Zr6PtSb2 in P-62m, no. 189, structure optimized with r2SCAN
functional: LAK + Boltzmann transport with a constant relaxation time
remark: the same calculation in r2SCAN missed its lab check on Hall coefficients for a constant mean free path; so anisotropic that a polycrystal's value can lie far from the mean
ordinary RH at 295 K (H ∥ a, low-field limit, negative if electron-like): -0.456 ×10⁻¹⁰ m³/C
low-field ordinary Hall coeff. (295 K, B ∥ c, n-type negative): 22.0 ×10⁻¹⁰ m³/C
orientationally averaged weak-field ordinary Hall coefficient at 295 K: 7.03 ×10⁻¹⁰ m³/C

BH2(a) → BH(a) + H(a) on the Ir(111) facet
functional: optB88-vdW//rev-vdW-DF2
remark: the same calculation in rev-vdW-DF2 missed its lab check
ETS − EIS, with the adsorbed reactant as initial state: 0.00 eV

loss of a neutral B atom on electron ionization of gaseous B(SiH3) to leave SiH3⁺ and 2 free electrons
functional: B2GP-PLYP-D3(BJ)//ωB97X-D3(BJ)
remark: not checked against measurements; a structure keeps a stray imaginary mode
0 K thermochemical limit for the reaction: 10.44 eV

gas-phase ligand exchange Rh(C2H4)2Cp + Al(CH3)3 → Rh(C2H4)2(CH3) + Al(CH3)2Cp
functional: transition-state theory with Eckart tunneling on r2SCAN-D4//ωB97X-D3(BJ)
remark: not checked against measurements
base-10 logarithm of the limiting high-pressure rate constant k∞ in cm³ molecule⁻¹ s⁻¹ at 100 °C: -26.9
base-10 logarithm of the limiting high-pressure rate constant k∞ in cm³ molecule⁻¹ s⁻¹ at 200 °C: -24.6
base-10 logarithm of the limiting high-pressure rate constant k∞ in cm³ molecule⁻¹ s⁻¹ at 300 °C: -23.2
base-10 logarithm of the limiting high-pressure rate constant k∞ in cm³ molecule⁻¹ s⁻¹ at 400 °C: -22.1

AlH(CH3)2* + TiCl4* -> AlH(CH3)2Cl* + TiCl3* on Al-terminated Al3Ti (110)
functional: r2SCAN+rVV10//rev-vdW-DF2
remark: this method puts whole depositions too far uphill; may include the slab's own magnetism
reaction energy with each species adsorbed separately: 0.20 eV

wurtzite AlN alloyed with Ca and Zr at 4.17% and 4.17% of the cation sites, respectively, zero external stress, single Al44Ca2Zr2N48 SQS cell, concerted ferroelectric switching via layered hexagonal geometry
functional: DFT-PBEsol
remark: the same calculation in r2SCAN+rVV10 missed its lab check; real films switch at far lower fields
intrinsic Ec from the steepest slope of the path (forward): 23.0 MV/cm
Ec (intrinsic, max. path slope, backward): 22.9 MV/cm

cobalt at the Σ3 (112)[1-10] symmetric tilt grain boundary in fcc copper, substitutional solute on the Cu sublattice at the boundary plane, 0.63 nm²/solute
functional: DFT-r2SCAN
remark: this method missed its lab check
solute binding energy relative to a substitutional site in bulk Cu, negative if bound: 0.04 eV

Hf0.5Zr0.5O2:Gd (Pca2₁, 6.25% cation-site substitution, 1.56% of O sites vacant for charge balance), (001) film, +2% epitaxial strain, one Hf15Zr15Gd2O63 SQS supercell
functional: DFT-PBEsol
remark: not checked against measurements
unit-cell dimension a: 5.364 Å
b-axis length: 5.154 Å
c-axis length: 5.027 Å